DFT results

Crystal	Symmetry	Case	Theory	V/N [Å³ per atom]
Al6GaP4As3	R3m	+1.6% biaxial strain in the (0001) plane	HSE06	22.0